Within r2SCAN+U+rVV10, the calcium manganese bromide CaMn₅Br₁₂ (C2/m) is found to have an electron effective mass along the b axis of 1.1 m_e and an electron m* (∥ a) of 1.1 m_e.

Within r2SCAN meta-GGA, K4Na2Si6O15 (C2/c) is found to have an electron effective mass along the b axis of 0.50 m_e, an electron mass in a direction 9° away from the perpendicular to the b–c plane of 0.52 m_e and an electron effective mass me* at 9° from c of 0.54 m_e.

Within r2SCAN+rVV10, Na2CeNdSe4 (P2/m) is found to have an electron effective mass along the b axis of 0.76 m_e, an electron mass in a direction 10° away from the perpendicular to the b–c plane of 0.81 m_e and an electron effective mass me* at 10° from c of 0.89 m_e.

Within r2SCAN+rVV10, the potassium beryllium selenide K₂BeSe₂ (Ibam) is found to have an electron m* (∥ a) of 0.28 m_e, an electron effective mass along the b axis of 0.29 m_e and an electron effective mass me* along the c direction of 0.31 m_e.